Calculated properties

Within optB86b-vdW on r²SCAN geometries, vacancy-mediated Co diffusion in nickel monoaluminide in Pm-3m (substituting for Al, as a complex with a vacant Al site) (remark: not checked against measurements; an upper bound; activation energies built on it missed their lab check) is found to have a migration barrier in all three dimensions of 1.81 eV and a maximum saddle-point energy of the dopant-moving jumps, with the lowest dopant–vacancy pair as zero of 1.00 eV. Within r2SCAN meta-GGA, diffusion of the pair of substitutional O and a vacancy on N sites in bulk rock-salt TiN (remark: not checked against measurements) is found to have a barrier to migration of 3.41 eV. Si migration by the interstitial mechanism in Nb2N in P-31m was studied in PBEsol on r²SCAN geometries (remark: not checked against measurements; a lower, disordered structure isn't counted), where its in-plane migration barrier, (001) plane equals 2.17 eV, its migration barrier in all three dimensions equals 2.95 eV, its dissolution energy of Si at the rate-limiting saddle point (reference: bulk silicon) equals 5.43 eV, its ΔE (true interstitial − most stable form, on a host atom's site) equals 0.40 eV and its interstitial migration energy Em along a path that never takes a substitutional site equals 1.76 eV. Within RPBE, diffusion of the Si vacancy along the (131) twin boundary in C54 TiSi2 (conventional cell with a the shortest and c the longest edge) (remark: not checked against measurements) is found to have an activation energy for migration along [10-1] of 0.99 eV, a migration activation energy in-plane, at right angles to [10-1] of 1.19 eV, a minimum migration barrier over directions, relative to the bulk value of 0.58 eV and a migration barrier in the easiest direction minus the bulk's, plus the segregation energy of -0.58 eV.